At the DFT-PBEsol level, Hf1 O6 Si2 in #8 (fixed HfTi2O6 cell) shows a lowest zone-center optical phonon frequency (negative if imaginary) of -99.33 cm-1, an average high-frequency dielectric constant of 4.172 and a direction-averaged n(0) of 2.043. According to rVV10, ordered SnS1.5Te0.5 in #156 has a lowest zone-center optical phonon frequency (negative if imaginary) of 24.29 cm-1. According to PET-OMAD-S+D3(BJ) (machine-learned potential), Ga2 S1 Se2 in #8 ((100) in-plane biaxial strain of -1.5%) has a lowest zone-center optical phonon frequency (negative if imaginary) of 41.80 cm-1. According to hybrid DFT (HSE06), Al2 Ga1 Y1 in #123 has a lowest zone-center optical phonon frequency (negative if imaginary) of 106.6 cm-1.